Computed values

PtTlPb (F-43m)
functional: r2SCAN
total solar absorptance of a smooth, flat surface: 28 %
Q_LSP (−ε′/ε″) at 633 nm: 0.98
R at 633 nm: 78 %
visible light transmission (VLT) at 10 nm film thickness: 21 %
reflectance contrast between polarisations at 633 nm: 0 points
intermediate-to-maximum principal plasma frequency ratio: 1

Nb4CoSi (P4/mcc)
functional: r2SCAN
logarithmic average phonon frequency ω_log in r2SCAN: 19.0 meV
London magnetic penetration depth of the defect-free crystal from r2SCAN: 95 nm
coherence length ξ of the defect-free superconductor: 27 nm
relative width of the superconducting gap distribution on the Fermi surface (r2SCAN functional): 33 %
λ⟨ω²⟩ (r2SCAN): 339 meV²

B1 C1 Y1 (C2/m, no. 12)
functional: r2SCAN+rVV10
cell volume per atom: 14.2 Å^3/atom

In1 Na7 S3 (I4/mmm, no. 139)
functional: PBEsol
E_form: -0.88 eV per atom

Cl4 I1 Li1 Na2 (C2/m, no. 12)
functional: r2SCAN+rVV10
net magnetization: 0.00 Bohr magnetons per atom

Li2 O7 Sr1 V2 (I4/mmm, no. 139)
functional: r2SCAN
E_form: -2.62 eV per atom

Al1 B1 Cu2 S4 (I-42m, no. 121)
functional: r2SCAN
cell volume per atom: 16.1 Å^3/atom

CaAg10P2 (I4/mmm)
functional: r2SCAN
r2SCAN resistivity of a square wire of width 8 nm at 300 K: 25.4 μΩ-cm

K2 O7 S2 (C2/c, no. 15), gap: G0W0
functional: the Bethe-Salpeter equation (on r2SCAN's bands)
lowest singlet exciton binding energy from the Bethe–Salpeter equation: 2.243 eV
E(first bright exciton) − E(S_1): 1141 meV
energy difference ΔE between the first non-dark singlet state and the lowest singlet state: 509 meV
first bright exciton's total oscillator strength: 0.26 per nm³
polarization-maximized oscillator strength of the lowest bright excitonic transition: 0.8 per nm³
E(S_1) − E(T_1): 203.6 meV

Bi1 Nb7 (Pm-3, no. 200)
functional: r2SCAN
net magnetization: 0.00 Bohr magnetons per atom

SrBeAsH (P3m1), temperature: 300
functional: self-consistent phonons (a learned potential corrected by r2SCAN, on DFT's structure as the potential relaxed it when warm)
lowest static phonon frequency in the supercell at 300 K (SCPH, r2SCAN-corrected potential): 53 cm^-1
lowest static phonon frequency among unit-cell-doubling modes at 300 K from SCPH using an r²SCAN-corrected interatomic potential: 93 cm^-1
static ω(Γ) of the lowest optical branch at T = 300 K (SCPH, ML potential corrected to r2SCAN): 141 cm^-1
SCPH static frequency of the lowest Γ-point optical mode (if polar) at 300 K with an r2SCAN-corrected MLIP: 141 cm^-1
anharmonicity measure σ at 300 K from SCPH with an r2SCAN-corrected potential: 0.32
SCPH volume V at T = 300 K with an interatomic potential corrected to the r2SCAN level: 16.66 Å^3/atom

Cd3 In1 La1 Se5 (P3m1, no. 156)
functional: r2SCAN
cell volume per atom: 30.2 Å^3/atom

Cl1 O1 Th1 (P4/nmm, no. 129)
functional: r2SCAN, from the optical spectrum
plasma frequency ω_p of the free electrons: 2.75 eV

NbO2Cl (P21/m)
functional: r2SCAN+D4
volumetric mass density: 3.60 g cm⁻³
decomposition energy ΔE_d (compound minus competing phases): 16 meV atom⁻¹

Ba3Cu2Sc2O5S2 (I4/mmm)
functional: r2SCAN
cell volume per atom: 16.7 Å^3/atom

O3 Sb1 Sc1 (R3m, no. 160)
functional: r2SCAN, static, by perturbation theory
powder average of the second-order non-linear coefficient d at zero frequency: 5.29 pm/V
largest static nonlinear optical coefficient d for parallel polarisations: 6.97 pm/V